| Compound | Space group | Case | Method | Result |
|---|---|---|---|---|
| RbMoPO5Cl | P4/nmm | (100) surface, 9.7 Å film | PBEsol | net moment 0.1 μB per atom |
| MgIrO4 | P21/c | (001) surface, 10.0 Å film | LDA | work function 5.7 eV |